crystal	space group	system	method	remark	energy of formation [eV]
In2Ga3Sb5	P1	neutral v_In (site 1 of 2), 30-site supercell, all Δμ = 0 relative to the elemental phases	r2SCAN+D3(BJ)-ATM	doubtful: it includes the strain energy of another functional's geometry	2.29
SnC	P63mc	neutral v_Sn (site 2 of 2), 32-atom host supercell, Sn-rich regime	r²SCAN	doubtful: it includes the strain energy of another functional's geometry	6.15
Pt3TeSe5	P3m1	neutral Se-on-Te antisite, 36-atom cell, from the pure elements	PBE+D3(BJ)	-	-0.08
HfNbCN	R3m	neutral Nb-on-Hf antisite, 28-atom cell, from the pure elements	GGA-PBEsol	-	1.18
Al4PAs3	Amm2	neutral v_Al (next to 4 As), 64-site supercell, all Δμ = 0 relative to the elemental phases	GGA-PBEsol	-	4.06
YB6	Pm-3m	neutral Y vacancy, 28-atom cell, B-rich	PET-OMat-S (machine-learned potential)	-	-0.02
Sr2MgReO6	Fm-3m	neutral Mg vacancy, 40-atom cell, from the pure elements	GGA-PBEsol	doubtful: it includes the strain energy of another functional's geometry	4.40
Au5CuSn6	R-3	neutral v_Au (site 3 of 3), 24-site supercell, all Δμ = 0 relative to the elemental phases	GGA-PBEsol	-	0.66
CuAu7	Fm-3m	neutral v_Au (next to 12 Au), 32-atom host supercell, Au-rich regime	r²SCAN	-	0.25
Y2Sc3InN6	Cm	neutral v_Y (site 1 of 2), 24-site supercell, all Δμ = 0 relative to the elemental phases	PET-OMat-S (machine-learned potential)	-	8.32
Ga5P2As3	Cm	neutral As_P, 30-site supercell, all Δμ = 0 relative to the elemental phases	LDA	doubtful: it includes the strain energy of another functional's geometry	0.11
TiHfCN	P4/mmm	neutral v_N, 32-site supercell, all Δμ = 0 relative to the elemental phases	SCAN	doubtful: it includes the strain energy of another functional's geometry	3.16